Computed values

When a Ga substitutional on Zn (site 2 of 2) in ZnHgCdS3 (space group Pmm2, #25) (sublattice concentration 1/4) is calculated with r2SCAN-L (remark: doubtful: it includes the strain energy of another functional's geometry), the substitutional energy is 0.84 eV.

When a (110) slab of Ag2Ta3 (roughly 7 Å in thickness, outermost Ag sites occupied by Cd) is calculated with r²SCAN, the density of states within about 0.2 eV of the Fermi energy is 0.779 states/eV per atom.

When PtSrBa (space group P3m1, #156) is calculated with HSE03 (remark: doubtful), the mean magnitude of the group velocity on the Fermi surface is 4.239 10⁵ m/s.

When La2Ta4Si3GeC2 (space group I4mm) is calculated with PET-MAD-S 1.6 (machine-learned potential), the polycrystalline shear wave velocity is 2.996 km s⁻¹ and the Debye temperature from elastic constants is 381.1 K.